According to DFT-r2SCAN, YGaSi [Imma] has a ΔEf of -0.7 eV/atom.